Calculated properties

rhombohedral AcGaF₆ (R3̄m)
functional: revPBE0
calculated largest energy gap near the Fermi level: 9.473 eV
calculated HOMO-LUMO energy gap ΔEHL: 9.473 eV

monoclinic Zr₂RhNi₆ (001) (C2/m), 12.0 Å thick film
functional: r²SCAN
E_vac − EF: 4.85 eV

HfZr4Zn (P4/mmm), (110) surface, 8.9 Å film
functional: r²SCAN
calculated Eg: 0.00 eV

β-aluminum titanate, Ni(Al) defect, 25% Ni doping
functional: r²SCAN
M_tot per cell: 1 Bohr magnetons
maximum local spin moment: 0.874 Bohr magnetons